Formula; Case; Theory; Remark; Result
fcc Cu Σ5(210)[001] symmetric tilt grain boundary with substitutional Ti; one Ti atom per 0.14 nm² of boundary, pulled along its normal at 0 K with the lateral lattice held, 30-site bicrystal 3.6 Å across at its narrowest with boundaries 12 Å apart, strain counted from the clean bicrystal's length; r2SCAN; not fully relaxed; "maximum void radius under 21% tensile strain, atomic radii not subtracted 2.6 angstrom; greatest lateral slip between neighboring atoms at 21% applied strain 1.0 angstrom"
second intermediate in the aqueous cleavage of the Zn-O bond of Zn(OH)(H2O)2-OZn(OH)(H2O)2 (a cluster model of an oxide of In, Ga, Zn or Sn, such as IGZO or ITO) by H2PO4⁻; "3 further explicit waters, etchant at 1 mol/L, a path on which the metal first binds the new group; at this point: with the bond whole and a new group other than water on the metal"; B3LYP-D4/C-PCM; -; distance between the central Zn and the leaving O 2.356 angstrom